We ran r2SCAN+rVV10 on PdTa2S5 (C2/m) and found that its D_calc is 6.95 g/cc, its atomisation energy per atom is 5.60 eV per atom and its density of states at the Fermi level is 0.30 per eV per atom. When LiScSi (F-43m) is calculated with DFT (PBE), the cell volume per atom is 20 Å3/atom. When Li2Ni3O5 (C2/m) is calculated with r2SCAN+U, the maximum local moment m_max is 1.41 μB, the magnetization is 0.27 T, the magnitude of the spin polarization at the Fermi level is 100 % and the E(lowest non-FM order) − E(FM) is -18 meV per magnetic atom. We ran r2SCAN meta-GGA on CdFe2S4 (Pc) and found that its magnetization M is 0.0 μB per atom. When BeCo2O4 (Fd-3m) is calculated with r2SCAN+U, the modulus of rigidity is 148 GPa and the elastic modulus (E) is 371 GPa. When Mn2F5 (P21) is calculated with r2SCAN+U, the formation enthalpy is -2.9 eV per atom. We ran HSEsol on TlAcTe2 (R-3m) and found that its cell volume per atom is 39 Å3/atom. When TlAuF4 (Immm) is calculated with r2SCAN meta-GGA, the D_calc is 7.87 g/cc, the signed distance to the hull of all other phases (positive above) is 47 meV per atom and the atomisation energy per atom is 3.06 eV per atom. We ran r2SCAN meta-GGA on MgCuP (Pnma) and found that its magnetization M is 0.0 μB per atom. When Mo2C (Pbcn) is calculated with r2SCAN meta-GGA, the D_calc is 9.09 g/cc, the signed distance to the hull of all other phases (positive above) is -27 meV per atom, the atomisation energy per atom is 6.42 eV per atom and the density of states at the Fermi level is 0.51 per eV per atom. In experiments on it, the density is 9.18 g/cm³ (orthorhombic, 298 K). In experiments on Mo2C (β, hexagonal, P63/mmc), the cohesive energy is 7.18 eV per atom (atomization energy from thermochemical data at 298 K). When SrNiIr (Imma) is calculated with r2SCAN meta-GGA, the maximum local moment m_max is 0.30 μB, the magnetization is 0.07 T, the magnitude of the spin polarization at the Fermi level is 4 % and the E(lowest non-FM order) − E(FM) is 6 meV per magnetic atom. When Mn2VO5 (C2/c) is calculated with r2SCAN+U, the maximum local moment m_max is 3.41 μB, the magnetization is 1.26 T, the magnitude of the spin polarization at the Fermi level is 100 % and the E(lowest non-FM order) − E(FM) is 12.8 meV per magnetic atom. We ran HSE06 hybrid DFT on magnesium nickel hydride (Mg2NiH4) (Imm2) and found that its computed Eg is 0.9 eV. Experiment gives Mg2NiH4 (low-temperature monoclinic, C2/c) a band gap of 1.68 eV (powder, resistivity and reflection). We ran DFT (PBE) on YAu2 (Fd-3m) and found that its cell volume per atom is 21 Å3/atom. We ran r2SCAN meta-GGA on GdMg3 (Fm-3m) and found that its maximum local moment m_max is 7.43 μB, its magnetization is 0.00 T, its magnitude of the spin polarization at the Fermi level is 0.0 % and its E(lowest non-FM order) − E(FM) is -91 meV per magnetic atom. When ThU3S4 (Pm-3m) is calculated with r2SCAN meta-GGA, the magnetization M is 0.0 μB per atom.